First-principles data

| Formula | Case | Method | Remark | Infrared intensity (per cell, field normal to the surface) [km/mol] |
|---|---|---|---|---|
| hydroxylated monoclinic HfO2(-111), with 2.3 terminal OH and 2.3 bridging OH per nm² | band of the bend of OH bonded to two Hf (mixed with the antisymmetric Hf-O stretch of O bonded to two Hf; the 4th highest in wavenumber of 4 such; one mode per cell) at the reacting site after the step O-H* + Hf(OMe)4 → O-Hf(OMe)3* + MeOH, 1.3 nm² cell | rev-vdW-DF2 | not checked against measurements; the product may have lower forms | 40 |